DFT-PBEsol predicts that ZnIn2PbAs4 (space group I-42m) has a polycrystalline shear modulus in the Voigt-Reuss-Hill approximation of 25.57 GPa, a Young's modulus (Voigt–Reuss–Hill average) of 66.40 GPa, an elastic constant C11 of 76.16 GPa, an elastic constant C12 of 43.94 GPa, an elastic constant C13 of 43.83 GPa and an elastic constant C33 of 78.81 GPa.
HSE06@PBE gives In6WO12 (space group R-3) (+3.6% uniaxial strain along [0001]) a theoretical Eg (direct) of 3.528 eV.
HSE06+BSE predicts that Mg2PbCl6 (space group P-31m) has a binding energy E_bind of the lowest momentum-direct exciton of 0.799 eV, an optical gap (lowest bright exciton) of 4.463 eV and a refractive index at λ = 589 nm from the Bethe–Salpeter equation of 2.076.
DFT-HSE06 predicts that Hf2WPt (space group P4/mmm) has a theoretical band gap of 0.00 eV.
r2SCAN+D3(BJ) gives HfPtVS6 (space group P312) an enthalpy of formation of -1.07 eV/atom.
r2SCAN+rVV10 gives Nb4WCr3N4 (space group Amm2) a theoretical band gap of 0.00 eV.
rev-vdW-DF2 predicts that MnMoSe3Te (space group Pm) has a volumetric mass density of 6.727 g cm⁻³, a ⟨dNN⟩ of 2.495 Å, a length of lattice vector a of 5.707 Å, a lattice parameter b of 3.407 Å, a cell parameter along the c axis of 6.841 Å and an interaxial angle β in the conventional cell of 107.0 deg.
DFT (LDA) predicts that calcite-type FeBO3 (-1% uniaxial strain along [0001]) has a magnetization M of 0.00 Bohr magnetons per atom.
GFN1-xTB (tight binding) gives ordered In0.25Al0.75P0.25As0.75 (space group Pmm2) (-0.8% uniaxial strain along [001]) an average volume per atom of 22.8 A^3/atom.
HISS predicts that PdNiGe2 (space group P21/m) (-1.2% uniaxial strain along [001]) has a theoretical band gap of 0.00 eV.
TM predicts that Zr3S2Se2Te2 (space group P3m1) (P3m1 order with 17% unlike pairs) (remark: doubtful: it includes the strain energy of another functional's geometry) has an enthalpy of formation of -1.32 eV/atom.
DFT-PBEsol predicts that Co2Pt2PdMn2Ni (space group C2/m) has an enthalpy of formation of -0.09 eV/atom.
OFR2 predicts that La2Pd2In (space group P4/mbm) (remark: doubtful: it includes the strain energy of another functional's geometry) has an enthalpy of formation of -0.86 eV/atom.
HSE06+BSE predicts that ZnLuAlSe4 (space group I-4) (at 4 GPa) has a median energy of optical excitations of 4.936 eV.
PET-OMat-S (machine-learned potential) predicts that MgPb2SSe2 (space group Cmc21) has a bulk modulus B of 25 GPa.
PET-OMat-S (machine-learned potential) predicts that ordered In0.4Al0.6P0.8Sb0.2 (space group Imm2) has an enthalpy of formation of -0.36 eV/atom.